Relaxed structures from a DFT study of a vacancy of Sn in SnO2 (P42/mnm)

They can include metastable forms and reference structures, such as a clean host or a free molecule. Learned potentials proposed many of the starting structures, and made any amorphous part.

A periodic cell (O80Sn39), relaxed in HSE06:
119
Lattice="9.5191 -4.7596 -6.4013 -4.7596 -9.5191 6.4013 -9.5191 4.7596 -6.4013" pbc="T T T"
O 0.948 -1.005 -10.973
O -3.221 1.412 -9.67
O -1.487 -1.412 -9.584
O 1.518 -3.361 -9.53
Sn 0.15 -0.2 -9.45
O -3.843 -5.676 -8.014
O 3.87 -3.855 -7.956
O -0.923 -3.845 -7.989
Sn -2.391 -2.388 -7.998
O -3.837 -0.925 -7.996
O -5.641 0.918 -8.01
Sn 2.438 -2.433 -7.941
O 0.986 -0.99 -7.834
O -3.255 -8.214 -6.57
O -1.518 -6.26 -6.408
O 3.293 -6.223 -6.398
Sn -4.749 -4.764 -6.41
Sn -0.014 -4.77 -6.387
Sn 4.783 -4.79 -6.378
O -3.297 -3.306 -6.384
O 6.229 -3.296 -6.352
O -6.201 -1.468 -6.405
O -1.457 -1.465 -6.387
Sn -4.748 -0.002 -6.39
O -8.053 1.497 -6.408
O -3.294 1.46 -6.433
O 1.469 -3.329 -6.346
Sn -0.003 -0.002 -6.33
O -0.935 -8.631 -4.801
O 3.811 -8.591 -4.813
Sn -2.371 -7.197 -4.797
Sn 2.368 -7.143 -4.799
Sn 7.174 -7.139 -4.841
Sn -7.299 -6.979 -4.83
O -3.834 -5.744 -4.836
O 0.9 -5.692 -4.785
O 5.655 -5.711 -4.782
O -5.682 -3.857 -4.805
O -0.927 -3.856 -4.793
O 3.839 -3.829 -4.778
Sn -7.132 -2.366 -4.805
Sn -2.366 -2.373 -4.773
Sn 2.36 -2.362 -4.758
O -8.576 -0.907 -4.815
O -3.825 -0.914 -4.791
O -5.707 0.909 -4.809
Sn -7.156 2.401 -4.757
O 0.91 -0.88 -4.715
O -6.169 -6.3 -3.279
Sn 0.019 -9.549 -3.195
Sn 4.746 -9.5 -3.219
O -3.38 -8.063 -3.229
O 1.441 -8.062 -3.194
O 6.23 -8.058 -3.214
O -1.474 -6.239 -3.215
O 3.287 -6.222 -3.196
Sn -4.729 -4.76 -3.224
Sn -0.007 -4.756 -3.183
Sn 4.763 -4.787 -3.206
Sn -9.556 -4.697 -3.191
O -8.07 -3.279 -3.212
O -3.287 -3.3 -3.187
O -6.221 -1.45 -3.2
O -1.409 -1.477 -3.182
O -10.952 -1.434 -3.237
Sn -9.486 0.002 -3.193
Sn -4.764 0.016 -3.2
O -3.387 1.529 -3.24
O -1.4 -11.021 -3.139
O 1.434 -3.241 -3.134
Sn -11.885 -2.343 -1.685
Sn 2.385 -11.907 -1.623
O 0.929 -10.425 -1.558
O -5.635 -8.648 -1.613
O -0.961 -8.594 -1.632
O 3.838 -8.597 -1.594
Sn -7.106 -7.171 -1.631
Sn -2.407 -7.125 -1.616
Sn 2.374 -7.142 -1.597
O -8.577 -5.689 -1.646
O -3.874 -5.706 -1.627
O 0.932 -5.674 -1.595
O -5.721 -3.874 -1.645
O -0.934 -3.864 -1.604
O -10.42 -3.803 -1.597
Sn -7.134 -2.38 -1.603
Sn 2.457 -2.383 -1.558
O -8.622 -0.948 -1.574
O -3.857 -0.914 -1.613
Sn -2.355 -2.338 -1.548
O -13.356 -4.78 -0.345
O 3.307 -10.995 0.039
Sn -0.06 -9.457 -0.019
O -3.311 -8.054 -0.017
O 1.446 -8.049 0.002
O -10.913 -6.245 0.032
O -6.222 -6.224 -0.038
O -1.458 -6.205 -0.029
Sn -9.498 -4.768 -0.017
Sn -4.786 -4.75 -0.02
Sn 0.005 -4.728 0.001
O -8.067 -3.301 -0.005
O -3.352 -3.347 -0.011
O -1.508 -1.501 0.019
O -1.443 -10.979 0.051
O 0.855 -10.341 1.602
O -5.718 -8.565 1.581
O -0.952 -8.556 1.594
Sn -7.156 -7.114 1.585
Sn -2.396 -7.093 1.562
O -8.588 -5.655 1.581
O -3.865 -5.672 1.584
O -0.899 -3.856 1.625
O -3.307 -7.996 3.146
O -1.434 -10.972 3.221
O -6.273 -6.137 3.166
Sn -4.846 -9.401 3.253
O -5.777 -8.511 4.678
O -3.522 -10.091 4.819

A periodic cell (O80Sn39, charge -1, net moment 1 μB), relaxed in HSE06:
119
Lattice="9.5191 -4.7596 -6.4013 -4.7596 -9.5191 6.4013 -9.5191 4.7596 -6.4013" pbc="T T T"
O 0.953 -1.009 -10.971
O -3.233 1.411 -9.657
O -1.498 -1.414 -9.587
O 1.518 -3.366 -9.534
Sn 0.123 -0.171 -9.477
O -3.837 -5.678 -8.017
O 3.86 -3.853 -7.96
O -0.925 -3.847 -7.993
Sn -2.393 -2.391 -7.999
O -3.84 -0.929 -7.994
O -5.647 0.916 -8.008
Sn 2.427 -2.424 -7.949
O 0.975 -0.981 -7.861
O -3.252 -8.221 -6.575
O -1.515 -6.26 -6.412
O 3.293 -6.22 -6.399
Sn -4.75 -4.764 -6.412
Sn -0.015 -4.77 -6.39
Sn 4.78 -4.786 -6.382
O -3.297 -3.309 -6.384
O 1.462 -3.323 -6.352
O 6.223 -3.299 -6.364
O -6.201 -1.466 -6.406
O -1.456 -1.467 -6.388
Sn -4.749 -0.003 -6.389
O -8.055 1.495 -6.411
O -3.301 1.462 -6.424
Sn -0.002 -0.004 -6.339
O -0.934 -8.628 -4.802
O 3.813 -8.589 -4.813
Sn -2.37 -7.193 -4.796
Sn 2.37 -7.141 -4.8
Sn 7.173 -7.135 -4.842
Sn -7.271 -7.007 -4.829
O -3.833 -5.742 -4.836
O 0.905 -5.689 -4.788
O 5.653 -5.711 -4.786
O -5.68 -3.852 -4.806
O -0.929 -3.855 -4.795
O 3.833 -3.83 -4.78
Sn -7.131 -2.368 -4.806
Sn -2.366 -2.373 -4.774
Sn 2.36 -2.363 -4.763
O -8.575 -0.909 -4.816
O -3.826 -0.916 -4.789
O -5.71 0.909 -4.809
Sn -7.156 2.401 -4.76
O 0.911 -0.883 -4.721
O -6.167 -6.289 -3.264
Sn 0.019 -9.548 -3.195
Sn 4.749 -9.502 -3.22
O -3.374 -8.054 -3.226
O 1.442 -8.061 -3.196
O 6.227 -8.062 -3.217
O -1.465 -6.234 -3.215
O 3.288 -6.219 -3.197
Sn -4.73 -4.76 -3.221
Sn -0.006 -4.754 -3.184
Sn 4.764 -4.785 -3.206
Sn -9.546 -4.708 -3.195
O -8.067 -3.283 -3.213
O -3.286 -3.299 -3.185
O -1.405 -1.478 -3.183
O -10.949 -1.436 -3.241
O -6.221 -1.449 -3.201
Sn -9.486 0.002 -3.196
Sn -4.768 0.018 -3.2
O -3.387 1.526 -3.24
O -1.395 -11.022 -3.142
O 1.431 -3.241 -3.137
Sn -11.882 -2.347 -1.687
Sn 2.387 -11.909 -1.623
O 0.934 -10.427 -1.563
O -5.646 -8.639 -1.601
O -0.954 -8.595 -1.629
O 3.839 -8.594 -1.598
Sn -7.108 -7.168 -1.624
Sn -2.4 -7.126 -1.615
Sn 2.375 -7.142 -1.599
O -8.577 -5.688 -1.641
O -3.866 -5.703 -1.621
O 0.934 -5.674 -1.596
O -5.718 -3.868 -1.639
O -0.934 -3.861 -1.603
O -10.418 -3.804 -1.604
Sn -7.134 -2.38 -1.604
Sn 2.457 -2.384 -1.56
O -8.622 -0.95 -1.577
O -3.86 -0.917 -1.616
Sn -2.355 -2.335 -1.549
O -13.356 -4.786 -0.351
O -1.447 -10.976 0.045
O 3.312 -10.993 0.028
Sn -0.048 -9.469 -0.017
O -3.307 -8.057 -0.016
O 1.448 -8.053 0
O -10.913 -6.244 0.028
O -6.223 -6.217 -0.03
O -1.452 -6.205 -0.028
Sn -9.5 -4.765 -0.017
Sn -4.783 -4.75 -0.018
Sn 0.006 -4.727 -0.001
O -8.068 -3.299 -0.005
O -3.351 -3.345 -0.01
O -1.509 -1.496 0.017
O 0.871 -10.36 1.6
O -5.717 -8.566 1.579
O -0.944 -8.563 1.593
Sn -7.156 -7.114 1.587
Sn -2.391 -7.099 1.56
O -8.586 -5.654 1.582
O -3.86 -5.675 1.583
O -0.901 -3.854 1.623
O -3.305 -8.001 3.143
O -1.432 -10.974 3.217
Sn -4.845 -9.403 3.248
O -6.269 -6.138 3.166
O -5.774 -8.514 4.674
O -3.521 -10.095 4.813

A periodic cell (O80Sn39), relaxed in HSE06:
119
Lattice="9.5191 -4.7596 -6.4013 -4.7596 -9.5191 6.4013 -9.5191 4.7596 -6.4013" pbc="T T T"
O 0.941 -0.947 -11.22
O 1.503 -3.379 -9.624
O -1.518 -1.426 -9.586
O -3.289 1.425 -9.568
Sn 0.1 -0.094 -9.535
Sn -2.464 -2.475 -8.136
O 0.877 -1.064 -8.074
O -3.812 -5.627 -7.994
O -0.927 -3.786 -7.989
O 3.836 -3.832 -8.005
Sn 2.338 -2.364 -7.995
O -3.773 -0.931 -7.973
O -5.678 0.872 -7.999
Sn -4.737 -9.511 -6.396
O -3.319 -8.025 -6.396
O -1.476 -6.193 -6.396
O 3.275 -6.214 -6.396
Sn -4.783 -4.791 -6.396
Sn 0.007 -4.764 -6.396
Sn 4.721 -4.744 -6.396
O 1.49 -3.377 -6.396
O 6.25 -3.35 -6.396
O -3.187 -3.193 -6.396
O -6.195 -1.496 -6.396
Sn -4.771 -0.02 -6.396
O -1.184 0.188 -6.397
O -8.027 1.43 -6.396
O -3.466 1.551 -6.396
O -0.947 -8.588 -4.784
O 3.811 -8.598 -4.798
Sn -7.129 -7.198 -4.783
Sn -2.385 -7.13 -4.776
Sn 2.364 -7.142 -4.794
Sn 7.139 -7.119 -4.831
O 0.883 -5.698 -4.783
O 5.667 -5.684 -4.803
O -3.812 -5.628 -4.798
O -5.651 -3.838 -4.8
O -0.927 -3.785 -4.804
O 3.836 -3.832 -4.788
Sn -7.154 -2.393 -4.798
Sn 2.338 -2.364 -4.797
O -8.591 -0.932 -4.802
O -3.773 -0.93 -4.819
O -5.678 0.872 -4.793
Sn -7.124 2.357 -4.792
O -5.654 -8.648 -4.727
Sn -2.463 -2.475 -4.656
O 0.877 -1.064 -4.718
O 6.173 -8.093 -3.278
Sn 0.1 -0.095 -3.257
O -1.424 -11.012 -3.212
Sn 4.72 -9.56 -3.223
Sn -0.008 -9.529 -3.181
O 1.467 -8.075 -3.193
O -3.346 -8.034 -3.176
O -6.2 -6.294 -3.165
O -1.481 -6.202 -3.172
O 3.315 -6.241 -3.188
Sn -9.528 -4.769 -3.21
Sn -4.799 -4.8 -3.168
Sn 0.004 -4.766 -3.176
Sn 4.749 -4.765 -3.205
O 1.503 -3.379 -3.168
O -8.052 -3.316 -3.198
O -6.204 -1.482 -3.203
O -11.001 -1.443 -3.219
O -1.518 -1.427 -3.206
Sn -9.515 -0.006 -3.215
Sn -4.77 -0.006 -3.186
O -3.289 1.425 -3.225
O -3.346 -3.333 -3.113
Sn 2.39 -11.957 -1.608
O 0.963 -10.47 -1.599
O -0.878 -8.603 -1.6
O 3.868 -8.598 -1.591
Sn 2.365 -7.152 -1.593
Sn -7.216 -7.107 -1.558
O -3.86 -5.671 -1.589
O 0.928 -5.692 -1.589
O -8.62 -5.641 -1.6
O -10.467 -3.828 -1.607
O -5.709 -3.839 -1.593
O -0.901 -3.787 -1.604
Sn -11.904 -2.37 -1.615
Sn -7.155 -2.383 -1.597
Sn -2.38 -2.36 -1.56
Sn 2.396 -2.403 -1.598
O -8.636 -0.938 -1.607
O -3.852 -0.924 -1.587
O 0.941 -0.948 -1.572
Sn -2.391 -7.16 -1.541
O -5.74 -8.577 -1.195
O -1.422 -11.031 0.005
O 3.34 -11.046 0.005
Sn -0.004 -9.559 0.005
O 1.482 -8.101 0.005
O -3.207 -8.026 0.005
O -10.96 -6.238 0.005
O -6.326 -6.117 0.005
O -1.418 -6.137 0.005
Sn -4.775 -4.77 0.005
Sn -9.555 -4.736 0.005
Sn 0.012 -4.741 0.005
O -8.097 -3.281 0.005
O -3.311 -3.294 0.005
O -1.457 -1.429 0.005
O -5.74 -8.577 1.204
O 0.963 -10.469 1.61
O -0.878 -8.604 1.61
Sn -2.391 -7.16 1.551
Sn -7.216 -7.107 1.568
O -3.861 -5.672 1.6
O -8.62 -5.641 1.611
O -0.901 -3.787 1.615
O -1.424 -11.012 3.222
O -3.347 -8.033 3.187
O -6.2 -6.294 3.175
O -5.654 -8.648 4.738

A periodic cell (O80Sn39, charge -2, net moment 2 μB), relaxed in HSE06:
119
Lattice="9.5191 -4.7596 -6.4013 -4.7596 -9.5191 6.4013 -9.5191 4.7596 -6.4013" pbc="T T T"
O 0.924 -0.911 -11.188
O -1.484 -1.458 -9.661
O -3.391 1.519 -9.651
O 1.516 -3.396 -9.634
O 0.886 -1.063 -8.106
O -3.826 -5.665 -8.006
O -0.902 -3.854 -8.008
O 3.822 -3.826 -8.008
Sn -2.348 -2.357 -8.042
Sn 2.324 -2.348 -8.004
O -3.825 -0.89 -7.998
O -5.691 0.89 -7.996
Sn -4.758 -9.51 -6.358
O -3.298 -8.042 -6.404
O -1.46 -6.208 -6.402
O 3.288 -6.217 -6.404
Sn -4.755 -4.76 -6.405
Sn 0.021 -4.769 -6.409
Sn 4.731 -4.737 -6.408
O 1.493 -3.366 -6.396
O -3.276 -3.269 -6.381
O 6.229 -3.314 -6.427
O -6.206 -1.475 -6.404
Sn -4.765 0.004 -6.4
O -8.042 1.436 -6.389
O -3.392 1.537 -6.395
O -1.465 -0.213 -5.614
O -5.672 -8.588 -4.794
O -0.926 -8.582 -4.808
O 3.821 -8.605 -4.805
Sn -7.125 -7.156 -4.815
Sn -2.38 -7.129 -4.785
Sn 2.376 -7.14 -4.802
Sn 7.132 -7.139 -4.811
O -3.83 -5.662 -4.801
O 0.9 -5.701 -4.793
O 5.658 -5.683 -4.821
O -5.669 -3.822 -4.813
O -0.901 -3.799 -4.813
O 3.808 -3.847 -4.807
Sn -7.148 -2.393 -4.809
Sn 2.352 -2.361 -4.798
O -8.591 -0.945 -4.808
O -3.84 -0.929 -4.796
O -5.687 0.911 -4.808
Sn -7.159 2.392 -4.787
Sn -2.386 -2.389 -4.742
O 0.959 -1.01 -4.664
O -1.406 -11.01 -3.22
Sn -0.023 -9.507 -3.19
Sn 4.767 -9.52 -3.212
O 1.457 -8.062 -3.203
O 6.205 -8.052 -3.197
O -3.28 -8.046 -3.203
O -6.264 -6.152 -3.239
O -1.463 -6.203 -3.177
O 3.312 -6.231 -3.203
Sn -9.491 -4.799 -3.209
Sn -4.781 -4.761 -3.199
Sn 0 -4.763 -3.186
Sn 4.753 -4.747 -3.217
O 1.494 -3.365 -3.164
O -8.047 -3.321 -3.204
O -3.318 -3.303 -3.18
O -10.985 -1.472 -3.224
O -6.214 -1.474 -3.206
Sn 0.124 -0.128 -3.169
Sn -9.511 -0.018 -3.217
Sn -4.792 0.014 -3.196
O -3.31 1.464 -3.23
Sn -4.755 -9.514 -3.077
O -1.468 -1.475 -3.149
O -5.801 -8.572 -1.729
Sn 2.406 -11.932 -1.623
O 0.961 -10.445 -1.621
O -0.898 -8.598 -1.599
O 3.836 -8.609 -1.612
Sn -7.121 -7.175 -1.628
Sn -2.421 -7.168 -1.552
Sn 2.376 -7.144 -1.603
O -8.568 -5.668 -1.589
O -3.848 -5.651 -1.614
O 0.94 -5.683 -1.598
O -10.446 -3.841 -1.621
O -5.686 -3.833 -1.587
O -0.913 -3.816 -1.598
Sn -11.899 -2.378 -1.615
Sn -7.141 -2.392 -1.603
Sn -2.395 -2.379 -1.575
Sn 2.403 -2.409 -1.588
O -8.609 -0.962 -1.61
O -3.858 -0.917 -1.603
O 0.964 -0.954 -1.513
O -1.416 -11.024 -0.004
O 3.327 -10.995 -0.028
Sn -0.009 -9.546 -0.008
O 1.467 -8.08 -0.01
O -3.274 -7.987 0.015
O -10.953 -6.235 0.011
O -6.234 -6.214 0.013
O -1.41 -6.176 -0.006
Sn -4.758 -4.789 0.003
Sn 0.008 -4.756 0
Sn -9.54 -4.745 -0.017
O -8.074 -3.296 0
O -3.317 -3.304 0.006
O -1.468 -1.452 0.002
O 0.952 -10.445 1.571
O -5.874 -8.793 1.616
O -0.885 -8.617 1.615
Sn -2.386 -7.179 1.557
Sn -7.23 -7.06 1.567
O -3.823 -5.651 1.61
O -8.608 -5.612 1.601
O -0.914 -3.83 1.601
O -1.4 -11.024 3.234
O -3.342 -8.043 3.201
O -6.181 -6.277 3.154
O -5.653 -8.642 4.774

A periodic cell (O80Sn39, charge -1, net moment 1 μB), relaxed in HSE06:
119
Lattice="9.5191 -4.7596 -6.4013 -4.7596 -9.5191 6.4013 -9.5191 4.7596 -6.4013" pbc="T T T"
O 0.969 -0.967 -11.191
O 1.465 -3.321 -9.595
O -1.474 -1.461 -9.611
O -3.348 1.379 -9.504
O -3.823 -5.677 -7.993
O 3.806 -3.859 -7.991
O -0.915 -3.823 -7.999
Sn -2.365 -2.358 -8.011
Sn 2.353 -2.373 -8.004
O -3.885 -0.993 -7.966
O 0.904 -0.912 -8.031
O -5.748 0.876 -7.973
O 6.277 -3.494 -6.535
O -3.251 -8.064 -6.42
O 3.259 -6.263 -6.415
O -1.451 -6.207 -6.392
Sn -0.002 -4.755 -6.398
Sn 4.668 -4.821 -6.382
Sn -4.681 -4.696 -6.403
O -3.237 -3.286 -6.387
O 1.444 -3.302 -6.398
O -6.224 -1.465 -6.384
O -1.443 -1.425 -6.409
Sn -4.778 -0.016 -6.395
O -8.068 1.449 -6.396
O -3.324 1.425 -6.368
Sn -4.761 -9.496 -6.348
O -5.564 -8.569 -4.81
O -0.908 -8.608 -4.798
O 3.83 -8.614 -4.809
Sn -2.376 -7.161 -4.801
Sn 2.366 -7.161 -4.79
Sn 7.118 -7.134 -4.804
O -3.835 -5.686 -4.807
O 0.922 -5.687 -4.801
O 5.612 -5.74 -4.813
O 3.805 -3.855 -4.815
O -5.623 -3.8 -4.814
O -0.914 -3.818 -4.797
Sn -7.146 -2.396 -4.801
Sn 2.384 -2.368 -4.803
Sn -2.333 -2.325 -4.797
O -8.601 -0.923 -4.796
O -3.84 -0.929 -4.784
O 0.92 -0.908 -4.802
O -5.695 0.902 -4.788
Sn -7.13 2.369 -4.796
Sn -9.485 -4.828 -3.254
O -1.427 -11.005 -3.187
Sn -4.788 -9.481 -3.245
Sn 0.007 -9.537 -3.192
Sn 4.77 -9.519 -3.203
O -3.257 -8.059 -3.184
O 1.463 -8.078 -3.187
O 6.223 -8.076 -3.197
O -1.446 -6.207 -3.213
O 3.299 -6.218 -3.207
Sn 0.006 -4.754 -3.203
Sn -4.677 -4.703 -3.217
Sn 4.784 -4.735 -3.189
O -8.063 -3.305 -3.212
O -3.259 -3.261 -3.202
O 1.439 -3.292 -3.207
O -6.216 -1.472 -3.191
O -10.995 -1.422 -3.196
O -1.446 -1.424 -3.179
Sn -9.525 0.009 -3.202
Sn -4.771 -0.001 -3.189
O -3.305 1.455 -3.224
O -6.289 -5.99 -3.041
Sn 2.384 -11.895 -1.654
O 0.945 -10.459 -1.58
O -5.657 -8.569 -1.606
O -0.896 -8.606 -1.59
O 3.848 -8.596 -1.594
Sn -7.23 -7.239 -1.64
Sn -2.352 -7.136 -1.604
Sn 2.388 -7.123 -1.599
O -8.594 -5.683 -1.595
O -3.796 -5.653 -1.616
O 0.919 -5.679 -1.602
O -10.415 -3.846 -1.635
O -5.686 -3.847 -1.623
O -0.917 -3.831 -1.601
Sn -11.863 -2.387 -1.603
Sn -7.179 -2.406 -1.615
Sn -2.36 -2.368 -1.58
Sn 2.362 -2.386 -1.593
O -8.614 -0.93 -1.601
O -3.831 -0.906 -1.581
O 0.905 -0.908 -1.574
O 3.298 -10.896 -0.062
O -1.5 -10.969 -0.021
Sn -4.74 -9.494 -0.017
Sn -0.003 -9.52 0.041
O -3.301 -8.035 -0.012
O 1.469 -8.047 -0.014
O -10.965 -6.238 -0.003
O -6.236 -6.245 -0.038
O -1.457 -6.2 -0.007
Sn -9.527 -4.772 -0.017
Sn -4.78 -4.789 -0.019
Sn 0.001 -4.756 0.004
O -8.072 -3.317 0.003
O -3.319 -3.311 -0.01
O -1.462 -1.462 0.009
O 0.848 -10.425 1.556
O -5.671 -8.591 1.602
O -0.968 -8.551 1.612
Sn -7.134 -7.139 1.571
Sn -2.381 -7.124 1.601
O -8.594 -5.685 1.599
O -3.846 -5.683 1.59
O -0.933 -3.835 1.598
O -1.496 -10.983 3.216
Sn -4.74 -9.499 3.215
O -3.318 -8.029 3.211
O -6.21 -6.21 3.174
O -5.678 -8.561 4.819

A periodic cell (O80Sn39, charge -3, net moment 1 μB), relaxed in HSE06:
119
Lattice="9.5191 -4.7596 -6.4013 -4.7596 -9.5191 6.4013 -9.5191 4.7596 -6.4013" pbc="T T T"
O 0.964 -0.968 -11.196
O 1.467 -3.327 -9.593
O -1.469 -1.486 -9.583
O -3.378 1.386 -9.467
O -3.775 -5.647 -8.032
O -0.921 -3.841 -7.997
O 3.804 -3.849 -7.986
Sn -2.4 -2.393 -7.993
Sn 2.356 -2.37 -8.001
O -3.897 -1.003 -7.961
O 0.902 -0.928 -8.025
O -5.768 0.874 -7.967
O 6.294 -3.529 -6.594
Sn -4.789 -9.485 -6.364
O -3.265 -8.065 -6.421
O -1.435 -6.231 -6.4
O 3.245 -6.217 -6.396
Sn -4.789 -4.797 -6.402
Sn -0.006 -4.764 -6.398
Sn 4.682 -4.804 -6.375
O -3.296 -3.332 -6.395
O 1.44 -3.306 -6.394
O -1.466 -1.477 -6.389
O -6.219 -1.428 -6.379
Sn -4.748 0.021 -6.399
Sn -0.01 -0.003 -6.415
O -8.069 1.445 -6.393
O -3.303 1.463 -6.408
O -5.627 -8.657 -4.809
O -0.925 -8.598 -4.8
O 3.845 -8.582 -4.806
Sn 2.37 -7.153 -4.787
Sn -2.4 -7.141 -4.8
Sn 7.142 -7.112 -4.803
O 0.92 -5.686 -4.799
O 5.621 -5.73 -4.806
O -3.781 -5.644 -4.802
O -5.626 -3.78 -4.803
O -0.93 -3.846 -4.796
O 3.811 -3.841 -4.813
Sn -7.117 -2.389 -4.798
Sn -2.407 -2.399 -4.796
Sn 2.388 -2.365 -4.802
O -8.589 -0.923 -4.794
O -3.836 -0.91 -4.782
O 0.911 -0.924 -4.804
O -5.673 0.937 -4.787
Sn -7.138 2.378 -4.797
O -1.445 -10.993 -3.19
Sn -4.805 -9.479 -3.238
Sn -0.006 -9.522 -3.191
Sn 4.78 -9.506 -3.207
O -3.266 -8.065 -3.183
O 1.459 -8.059 -3.186
O 6.236 -8.069 -3.217
O -1.43 -6.231 -3.203
O 3.288 -6.185 -3.215
Sn -9.477 -4.815 -3.248
Sn -4.791 -4.796 -3.195
Sn 0 -4.764 -3.2
Sn 4.787 -4.726 -3.179
O -8.054 -3.283 -3.203
O -3.313 -3.308 -3.189
O 1.434 -3.296 -3.21
O -1.466 -1.477 -3.199
O -10.978 -1.442 -3.205
O -6.214 -1.427 -3.191
Sn -9.521 -0.001 -3.201
Sn -4.743 0.036 -3.183
Sn -0.008 -0.009 -3.194
O -3.281 1.491 -3.192
O -6.152 -6.139 -3.06
Sn -7.141 -7.138 -1.727
Sn 2.47 -11.803 -1.598
O 0.901 -10.455 -1.608
O -5.674 -8.619 -1.584
O -0.909 -8.597 -1.58
O 3.889 -8.53 -1.635
Sn -2.37 -7.137 -1.594
Sn 2.415 -7.112 -1.596
O -8.616 -5.662 -1.588
O 0.929 -5.676 -1.601
O -3.751 -5.627 -1.571
O -10.432 -3.836 -1.636
O -5.628 -3.751 -1.567
O -0.92 -3.848 -1.599
Sn -11.884 -2.383 -1.611
Sn -7.146 -2.392 -1.609
Sn -2.394 -2.402 -1.594
Sn 2.358 -2.384 -1.593
O -8.603 -0.926 -1.598
O -3.839 -0.908 -1.58
O 0.903 -0.924 -1.579
O 3.349 -10.91 -0.136
O -1.5 -10.966 -0.017
Sn 0.03 -9.526 0.034
O -3.314 -8.054 -0.004
O 1.473 -8.025 -0.016
O -10.974 -6.229 -0.004
O -6.221 -6.219 -0.008
O -1.443 -6.216 0.003
Sn -9.534 -4.758 -0.018
Sn -4.772 -4.774 -0.011
Sn 0.004 -4.766 0.007
O -8.074 -3.298 0.006
O -3.302 -3.306 0.016
O -1.455 -1.489 -0.018
O 0.832 -10.429 1.571
O -5.686 -8.611 1.599
O -0.962 -8.552 1.606
Sn -7.144 -7.137 1.566
Sn -2.388 -7.138 1.6
O -8.607 -5.669 1.598
O -3.825 -5.672 1.591
O -0.919 -3.836 1.601
O -6.196 -6.188 3.136
O -1.504 -10.976 3.218
O -3.324 -8.051 3.201
O -5.684 -8.608 4.778

A periodic cell (O80Sn39, charge -4), relaxed in HSE06:
119
Lattice="9.5191 -4.7596 -6.4013 -4.7596 -9.5191 6.4013 -9.5191 4.7596 -6.4013" pbc="T T T"
O 0.988 -1 -11.04
O 1.506 -3.387 -9.568
O -1.487 -1.467 -9.579
O -3.379 1.516 -9.566
O -3.83 -5.645 -8.017
O -0.916 -3.822 -8.004
O 3.813 -3.842 -7.981
Sn -2.393 -2.374 -8.011
Sn 2.362 -2.367 -8.006
O -3.866 -0.916 -7.995
O 0.917 -0.919 -7.99
O -5.718 0.918 -7.995
O -3.233 -8.007 -6.399
O -1.411 -6.173 -6.399
O 3.304 -6.214 -6.399
Sn -4.756 -4.78 -6.399
Sn -0.001 -4.75 -6.399
Sn 4.783 -4.747 -6.399
O -3.307 -3.3 -6.399
O 1.452 -3.301 -6.399
O 6.17 -3.25 -6.399
O -6.226 -1.451 -6.399
O -1.48 -1.459 -6.399
Sn -4.782 0.028 -6.399
O -8.027 1.4 -6.399
O -3.304 1.461 -6.399
O -0.879 -8.604 -4.778
O 3.831 -8.589 -4.804
Sn -7.095 -7.17 -4.795
Sn -2.41 -7.183 -4.834
Sn 2.382 -7.139 -4.803
Sn 7.173 -7.094 -4.834
O 0.932 -5.689 -4.804
O 5.642 -5.673 -4.778
O -3.83 -5.644 -4.782
O -5.666 -3.807 -4.802
O -0.916 -3.822 -4.795
O 3.813 -3.842 -4.818
Sn -7.137 -2.379 -4.799
Sn -2.393 -2.374 -4.788
Sn 2.362 -2.367 -4.793
O -8.609 -0.951 -4.802
O -3.866 -0.916 -4.804
O 0.917 -0.919 -4.808
O -5.717 0.918 -4.804
Sn -7.18 2.412 -4.795
O -5.744 -8.518 -4.639
Sn -4.758 -9.518 -3.303
O -1.377 -11.034 -3.165
Sn 0.028 -9.551 -3.198
Sn 4.763 -9.506 -3.206
O -3.269 -8.05 -3.177
O 1.47 -8.065 -3.198
O 6.212 -8.051 -3.223
O -1.448 -6.226 -3.223
O 3.293 -6.212 -3.198
O -6.262 -6.13 -3.166
Sn -9.492 -4.792 -3.199
Sn 0.001 -4.771 -3.206
Sn -4.756 -4.747 -3.191
Sn 4.736 -4.726 -3.198
O 1.506 -3.387 -3.231
O -8.049 -3.306 -3.2
O -3.307 -3.291 -3.174
O -10.968 -1.467 -3.174
O -6.226 -1.452 -3.2
O -1.487 -1.467 -3.22
Sn -9.519 -0.011 -3.191
Sn -4.783 0.034 -3.199
O -3.379 1.516 -3.233
O 0.988 -1 -1.758
Sn 2.424 -11.929 -1.603
O 0.962 -10.436 -1.594
O -5.673 -8.598 -1.589
O -0.89 -8.602 -1.594
O 3.853 -8.567 -1.595
Sn -7.118 -7.151 -1.604
Sn -2.362 -7.144 -1.61
Sn 2.382 -7.139 -1.598
O -8.569 -5.676 -1.579
O -3.84 -5.696 -1.602
O 0.91 -5.71 -1.595
O -0.926 -3.873 -1.616
O -10.398 -3.845 -1.62
O -5.688 -3.829 -1.593
Sn -11.929 -2.423 -1.563
Sn -7.138 -2.379 -1.594
Sn -2.346 -2.335 -1.563
Sn 2.34 -2.348 -1.603
O -8.587 -0.929 -1.593
O -3.877 -0.913 -1.62
O -1.452 -10.979 0.002
O 3.271 -10.918 0.002
Sn -4.758 -9.518 0.002
Sn 0.026 -9.546 0.002
O -3.276 -8.059 0.002
O 1.47 -8.067 0.002
O -10.925 -6.268 0.002
O -6.208 -6.216 0.002
O -1.449 -6.218 0.002
Sn -9.538 -4.77 0.002
Sn -4.755 -4.767 0.002
Sn 0 -4.737 0.002
O -8.06 -3.303 0.002
O -3.345 -3.345 0.002
O -1.523 -1.51 0.002
O 0.962 -10.436 1.598
O -5.673 -8.598 1.593
O -0.89 -8.602 1.597
Sn -7.118 -7.151 1.608
Sn -2.363 -7.144 1.614
O -8.569 -5.676 1.583
O -3.84 -5.696 1.606
O -0.926 -3.873 1.62
O -1.377 -11.034 3.169
O -3.269 -8.051 3.181
O -6.262 -6.13 3.17
Sn -4.758 -9.518 3.307
O -5.744 -8.518 4.643
